First-principles data

Experimentally, MoO3 (Pnma) has an ionisation energy of 9.5 eV. At the r2SCAN+U level, the (10-10) surface of MoO3 [P31c] shows an E_vac − E_VBM of 8.72 eV.
At the r2SCAN+rVV10 level, a (211)-oriented surface of pyrochlore lead pyrotantalate [Fd3̄m] shows an E_vac − E_VBM of 5.50 eV.
According to r2SCAN+rVV10, the (110) surface of Zn2SnSiN4 [Pna21] has an E_vac − E_VBM of 5.07 eV.
At the r2SCAN+U level, a (112̄0)-oriented surface of majindeite (Mg₂Mo₃O₈) shows an E_vac − E_VBM of 6.06 eV.
According to r2SCAN+rVV10, a (011̄2)-oriented surface of Ca₄MgTe₅ [R3̄m] has an E_vac − E_VBM of 5.19 eV.
At the r2SCAN+rVV10 level, a (0001)-oriented surface of ScSe₃Si [R3̄] shows an E_vac − E_VBM of 6.46 eV.
At the r2SCAN+rVV10 level, a (0001)-oriented surface of BiCsMg [P6₃/mmc] shows an E_vac − E_VBM of 1.78 eV.
According to r2SCAN+rVV10, a (001)-oriented surface of AgAlTe₄Zn₂ [P4̄2m] has an E_vac − E_VBM of 5.29 eV.
According to r2SCAN+rVV10, the (001) surface of CaSnTe2 [P4/nmm] has an E_vac − E_VBM of 4.30 eV.
At the r2SCAN+rVV10 level, the (111) surface of Ra(NO3)2 [Pa-3] shows an E_vac − E_VBM of 7.40 eV.
According to r2SCAN+rVV10, a (111̄)-oriented surface of realgar (tetraarsenic tetrasulfide) [P2₁/c] has an E_vac − E_VBM of 5.67 eV.
According to r2SCAN meta-GGA, the (110) surface of MgP2O6 [C2/c] has an E_vac − E_VBM of 7.81 eV.
According to r2SCAN meta-GGA, a (201)-oriented surface of copper niobate [P2₁/c] has an E_vac − E_VBM of 8.05 eV.
At the r2SCAN meta-GGA level, a (011̄8)-oriented surface of HfMg₂N₄Zr [R3̄m] shows an E_vac − E_VBM of 4.17 eV.
At the r2SCAN meta-GGA level, a (0001)-oriented surface of Ca₂H₂O₄ [R3̄m] shows an E_vac − E_VBM of 3.83 eV.
According to r2SCAN+rVV10, the (10-14) surface of SrTi(BO3)2 [R-3] has an E_vac − E_VBM of 6.54 eV.